{"formula": "zinc metal", "sg": "#12", "xc": "DFT (r2SCAN)", "volume-specific absorption cross-section σ_abs/V of a small sphere in H₂O (400–700 nm) [μm²/μm³]": 4.4, "volume-specific absorption cross-section σ_abs/V of a small sphere in H₂O (700–1350 nm) [μm²/μm³]": 3.3}
{"formula": "YTaCo2", "sg": "P4/mmm", "xc": "DFT (r2SCAN)", "volume-specific absorption cross-section σ_abs/V of a small sphere in H₂O (400–700 nm) [μm²/μm³]": 11, "volume-specific absorption cross-section σ_abs/V of a small sphere in H₂O (700–1350 nm) [μm²/μm³]": 5.0}
{"formula": "YMgPd2In4", "sg": "#38", "xc": "DFT (r2SCAN)", "volume-specific absorption cross-section σ_abs/V of a small sphere in H₂O (400–700 nm) [μm²/μm³]": 16, "volume-specific absorption cross-section σ_abs/V of a small sphere in H₂O (700–1350 nm) [μm²/μm³]": 5.3}
{"formula": "Pd2Pt8In", "sg": "C2/m", "xc": "DFT (r2SCAN)", "volume-specific absorption cross-section σ_abs/V of a small sphere in H₂O (400–700 nm) [μm²/μm³]": 13, "volume-specific absorption cross-section σ_abs/V of a small sphere in H₂O (700–1350 nm) [μm²/μm³]": 2.6}
{"formula": "Nb2Ni3Ru3", "sg": "#47", "xc": "DFT (r2SCAN)", "volume-specific absorption cross-section σ_abs/V of a small sphere in H₂O (400–700 nm) [μm²/μm³]": 7.6, "volume-specific absorption cross-section σ_abs/V of a small sphere in H₂O (700–1350 nm) [μm²/μm³]": 2.7}
{"formula": "NiAl2Si", "sg": "#164", "xc": "DFT (r2SCAN)", "volume-specific absorption cross-section σ_abs/V of a small sphere in H₂O (400–700 nm) [μm²/μm³]": 15, "volume-specific absorption cross-section σ_abs/V of a small sphere in H₂O (700–1350 nm) [μm²/μm³]": 5.8}
{"formula": "TiVCo", "sg": "#38", "xc": "DFT (r2SCAN)", "volume-specific absorption cross-section σ_abs/V of a small sphere in H₂O (400–700 nm) [μm²/μm³]": 10, "volume-specific absorption cross-section σ_abs/V of a small sphere in H₂O (700–1350 nm) [μm²/μm³]": 3.3}
{"formula": "PtRhSe4", "sg": "#10", "xc": "r2SCAN+rVV10", "volume-specific absorption cross-section σ_abs/V of a small sphere in H₂O (400–700 nm) [μm²/μm³]": 13, "volume-specific absorption cross-section σ_abs/V of a small sphere in H₂O (700–1350 nm) [μm²/μm³]": 5.7}
{"formula": "RhAu7", "sg": "#225", "xc": "DFT (r2SCAN)", "volume-specific absorption cross-section σ_abs/V of a small sphere in H₂O (400–700 nm) [μm²/μm³]": 20, "volume-specific absorption cross-section σ_abs/V of a small sphere in H₂O (700–1350 nm) [μm²/μm³]": 2.8}
{"formula": "TaPd5P", "sg": "#123", "xc": "DFT (r2SCAN)", "volume-specific absorption cross-section σ_abs/V of a small sphere in H₂O (400–700 nm) [μm²/μm³]": 12, "volume-specific absorption cross-section σ_abs/V of a small sphere in H₂O (700–1350 nm) [μm²/μm³]": 3.3}
{"formula": "Sr6Zn5Ga", "sg": "#65", "xc": "DFT (r2SCAN)", "volume-specific absorption cross-section σ_abs/V of a small sphere in H₂O (400–700 nm) [μm²/μm³]": 36, "volume-specific absorption cross-section σ_abs/V of a small sphere in H₂O (700–1350 nm) [μm²/μm³]": 7.1}
{"formula": "Ca3Zn8In", "sg": "#160", "xc": "DFT (r2SCAN)", "volume-specific absorption cross-section σ_abs/V of a small sphere in H₂O (400–700 nm) [μm²/μm³]": 10, "volume-specific absorption cross-section σ_abs/V of a small sphere in H₂O (700–1350 nm) [μm²/μm³]": 2.7}
{"formula": "Ti5Ta5Mo2", "sg": "#12", "xc": "DFT (r2SCAN)", "volume-specific absorption cross-section σ_abs/V of a small sphere in H₂O (400–700 nm) [μm²/μm³]": 15, "volume-specific absorption cross-section σ_abs/V of a small sphere in H₂O (700–1350 nm) [μm²/μm³]": 4.2}
{"formula": "SrPt4In6", "sg": "#121", "xc": "DFT (r2SCAN)", "volume-specific absorption cross-section σ_abs/V of a small sphere in H₂O (400–700 nm) [μm²/μm³]": 9.3, "volume-specific absorption cross-section σ_abs/V of a small sphere in H₂O (700–1350 nm) [μm²/μm³]": 3.0}
{"formula": "Zr2InBi2", "sg": "#127", "xc": "r2SCAN+rVV10", "volume-specific absorption cross-section σ_abs/V of a small sphere in H₂O (400–700 nm) [μm²/μm³]": 11, "volume-specific absorption cross-section σ_abs/V of a small sphere in H₂O (700–1350 nm) [μm²/μm³]": 4.4}
{"formula": "CuAgZn3", "sg": "#62", "xc": "DFT (r2SCAN)", "volume-specific absorption cross-section σ_abs/V of a small sphere in H₂O (400–700 nm) [μm²/μm³]": 13, "volume-specific absorption cross-section σ_abs/V of a small sphere in H₂O (700–1350 nm) [μm²/μm³]": 3.0}
{"formula": "SrAgZn2Al", "sg": "#44", "xc": "DFT (r2SCAN)", "volume-specific absorption cross-section σ_abs/V of a small sphere in H₂O (400–700 nm) [μm²/μm³]": 23, "volume-specific absorption cross-section σ_abs/V of a small sphere in H₂O (700–1350 nm) [μm²/μm³]": 3.8}
{"formula": "MgZr5Sb3", "sg": "P63/mcm", "xc": "DFT (r2SCAN)", "volume-specific absorption cross-section σ_abs/V of a small sphere in H₂O (400–700 nm) [μm²/μm³]": 16, "volume-specific absorption cross-section σ_abs/V of a small sphere in H₂O (700–1350 nm) [μm²/μm³]": 4.9}
{"formula": "ZrZnSb2", "sg": "#123", "xc": "DFT (r2SCAN)", "volume-specific absorption cross-section σ_abs/V of a small sphere in H₂O (400–700 nm) [μm²/μm³]": 14, "volume-specific absorption cross-section σ_abs/V of a small sphere in H₂O (700–1350 nm) [μm²/μm³]": 4.3}
{"formula": "Mg8Sn2Si", "sg": "#12", "xc": "DFT (r2SCAN)", "volume-specific absorption cross-section σ_abs/V of a small sphere in H₂O (400–700 nm) [μm²/μm³]": 10, "volume-specific absorption cross-section σ_abs/V of a small sphere in H₂O (700–1350 nm) [μm²/μm³]": 4.7}
{"formula": "Ho2Mo3Si4", "sg": "#14", "xc": "DFT (r2SCAN)", "volume-specific absorption cross-section σ_abs/V of a small sphere in H₂O (400–700 nm) [μm²/μm³]": 12, "volume-specific absorption cross-section σ_abs/V of a small sphere in H₂O (700–1350 nm) [μm²/μm³]": 4.9}
{"formula": "La3IrAl3Sn2", "sg": "#189", "xc": "DFT (r2SCAN)", "volume-specific absorption cross-section σ_abs/V of a small sphere in H₂O (400–700 nm) [μm²/μm³]": 11, "volume-specific absorption cross-section σ_abs/V of a small sphere in H₂O (700–1350 nm) [μm²/μm³]": 3.7}
{"formula": "Ba6PSe2Cl3", "sg": "#12", "xc": "r2SCAN+rVV10", "volume-specific absorption cross-section σ_abs/V of a small sphere in H₂O (400–700 nm) [μm²/μm³]": 6.0, "volume-specific absorption cross-section σ_abs/V of a small sphere in H₂O (700–1350 nm) [μm²/μm³]": 30}
{"formula": "Y3SnS2", "sg": "#71", "xc": "DFT (r2SCAN)", "volume-specific absorption cross-section σ_abs/V of a small sphere in H₂O (400–700 nm) [μm²/μm³]": 17, "volume-specific absorption cross-section σ_abs/V of a small sphere in H₂O (700–1350 nm) [μm²/μm³]": 12}